First-principles data

Q: What does r2SCAN give for CrFeCo2 in C2/m (remark: doubtful: it includes the strain energy of another functional's geometry)?
A: The enthalpy of mixing ΔH_mix from the Pmma end members CrCo and FeCo is 125.7 meV per atom.